hydroxylated monoclinic HfO2(-111) surface with 2.3 terminal and 2.3 bridging OH groups per nm², reaction O-H* + RuCp2 → O-Ru(C5H5)* + CpH (RuCp2 = bis(cyclopentadienyl)ruthenium), in-plane cell area 1.31 nm², pressure of the gas 10 Pa
functional: transition-state theory on ωB97M-V//r2SCAN+rVV10
remark: r2SCAN+rVV10 missed its lab check on sticking probabilities; an upper limit; the reference surface relaxed to a lower form
log10 of the site-normalized net reaction rate in s⁻¹ at 150 °C, with competing channels neglected: -17.0
log10 of the site-normalized net reaction rate in s⁻¹ at 250 °C, with competing channels neglected: -13.8
log10 of the site-normalized net reaction rate in s⁻¹ at 350 °C, with competing channels neglected: -11.6
log10 of the site-normalized net reaction rate in s⁻¹ at 450 °C, with competing channels neglected: -10.0

amorphous Si3N4 with 4.3 NH2 and 4.3 NH per 100 Å² of surface, reaction N-H* + Ru(tmm)(CO)3 → N-Ru(CO)3(tmm·H)* (Ru(tmm)(CO)3 = tricarbonyl(trimethylenemethane)ruthenium) at a full inhibitor layer of pinacolborane (bound by HBpin + H* → BC6H12O2* + H2; 1.7 per nm²), in-plane cell area 1.16 nm², pressure of the gas 10 Pa
functional: transition-state theory on ωB97M-V//r2SCAN+rVV10
remark: not checked against measurements; its edge-sharing tetrahedra may be unusually reactive; one patch of a glass that a learned potential made; the product can fall back, so it assumes a further step that takes 1 s; the slab has a lower form; with estimated vibrations
log10 of the site-normalized net reaction rate in s⁻¹ at 150 °C, with competing channels neglected: -15.3
log10 of the site-normalized net reaction rate in s⁻¹ at 250 °C, with competing channels neglected: -14.9
log10 of the site-normalized net reaction rate in s⁻¹ at 350 °C, with competing channels neglected: -14.7

clean TiN(100) surface, reaction C8H17S* + H2 → OctSH + H* at a full inhibitor layer of 1-octanethiol (bound by OctSH → C8H17S* + ½ H2; 5.6 per nm²), surface cell area 1.78 nm²
functional: r2SCAN+rVV10
remark: this method missed its lab check on layers' densities and losses
ΔE, separated reactants → adsorbed products: 0.95 eV
reaction energy including product desorption, relative to the separated reactants: 2.53 eV
annealed-surface reaction energy, separated reactants to separated products: 2.25 eV
by-product desorption energy: 1.59 eV

pristine Cu(111), reaction Ru(EtCp)2 → C14H17Ru* + H* (by C-H scission; Ru(EtCp)2 = bis(ethylcyclopentadienyl)ruthenium) at a full inhibitor layer of (dimethylamino)dimethyl(octyl)silane (bound by SiMe2(nOct)(NMe2) → SiC12H28N* + ½ H2; 1.3 per nm²), in-plane cell area 1.48 nm², pressure of the gas 10 Pa
functional: transition-state theory on optB88-vdW//r2SCAN+rVV10
remark: not checked against measurements; an unconfirmed saddle; assumes that the H is carried off; the inhibitors move aside, over an unknown barrier; with estimated vibrations
log10 of the site-normalized net reaction rate in s⁻¹ at 150 °C, with competing channels neglected: -10.2
log10 of the site-normalized net reaction rate in s⁻¹ at 250 °C, with competing channels neglected: -8.3
log10 of the site-normalized net reaction rate in s⁻¹ at 350 °C, with competing channels neglected: -7.1

bare Ru(0001), reaction Ru(tmm)(CO)3 → C7H5O3Ru* + H* (by C-H scission; Ru(tmm)(CO)3 = tricarbonyl(trimethylenemethane)ruthenium) at a full inhibitor layer of 1-octanethiol (bound by OctSH → C8H17S* + ½ H2; 5.7 per nm²), 1.57 nm² cell, gas at 10 Pa
functional: transition-state theory on rev-vdW-DF2//r2SCAN+rVV10
remark: not checked against measurements; from a constrained structure, not a true saddle; the inhibitors move aside, over an unknown barrier; with estimated vibrations
log10 of the forward rate constant from the adsorbed state (s⁻¹) at 250 °C: -40.2

amorphous Al2O3 (7.2 OH/nm²) after O-H* + RuCp2 → O-Ru(C5H5)* + CpH, reaction Ru(C5H5)* + H2 → RuH(C5H5)* + H* (with that H on an atom that held the fragment), in-plane cell area 1.11 nm², pressure of the gas 10 Pa
functional: transition-state theory on HSE06-D3(BJ)//r2SCAN+rVV10
remark: not checked against measurements; one patch of a glass that a learned potential made; the slab has a lower form
log10 of the reverse rate constant in s⁻¹ at 250 °C: 7.0

amorphous SiO2 with a methylated surface, used as a model of SiOCH, having 2.8 Si-CH3 and 1.4 OH per square nanometer, tris(tert-butoxy)(hydroxy)silane adsorbed on a full inhibitor layer of (dimethylamino)trimethylsilane (bound by SiMe3(NMe2) + H* → SiC3H9* + C2H7N; 0.7 per nm²), surface cell area 1.45 nm²
functional: transition-state theory on r2SCAN+rVV10
remark: not checked against measurements; one patch of a glass that a learned potential made; the slab may have a lower form; with estimated vibrations
Arrhenius parameter Ea of molecular desorption at 250 °C: 0.82 eV
log10 of the pre-exponential for desorption of the adsorbed molecule without reaction, in s⁻¹, at 250 °C: 19.7
decadic logarithm of the molecular desorption rate constant in s⁻¹ at 150 °C: 9.8
decadic logarithm of the molecular desorption rate constant in s⁻¹ at 250 °C: 11.7
decadic logarithm of the molecular desorption rate constant in s⁻¹ at 350 °C: 13.0

pristine W(110), tetrakis(dimethylamido)hafnium adsorbed on a full inhibitor layer of aniline (bound by aniline → C6H6N* + ½ H2; 2.7 per nm²), less one molecule per cell,, surface cell area 1.48 nm²
functional: transition-state theory on optB88-vdW//r2SCAN+rVV10
remark: not checked against measurements; with estimated vibrations
Arrhenius parameter Ea of molecular desorption at 250 °C: 1.06 eV
decadic logarithm of the molecular desorption rate constant in s⁻¹ at 150 °C: 6.4
decadic logarithm of the molecular desorption rate constant in s⁻¹ at 250 °C: 8.9
decadic logarithm of the molecular desorption rate constant in s⁻¹ at 350 °C: 10.5

Si(100)-(2×1), with one H on each dimer atom, carrying the product of MoOCl4 → MoOCl3* + Cl* (opening one of the surface's Si-Si bonds), reaction MoCl3(μ-O)* + H2 → MoHCl2(μ-O)* + HCl, surface cell area 1.18 nm²
functional: r2SCAN+rVV10
remark: the precursor's own reaction is doubtful
d(Mo–H) of the new bond in the product: 1.67 Å